Calculated properties

Ti₃AuIn₂ in P4/mmm by PBEsol -> lowest zone-center optical phonon frequency (negative if imaginary) 70.46 1/cm
RuCo₃Al₄ in P4/mmm by LDA (VWN) -> calculated band-gap energy 0.00 eV
Sr₃ZnO₄ in Amm2 by vdW-DF3-opt2 -> effective mass of electrons 0.38 m₀
C₂H₁₀N₂O₅ in P2₁2₁2, under 4 GPa by LAK (remark: doubtful) -> direction-averaged hole mass m_h (harmonic mean) 4.309 m₀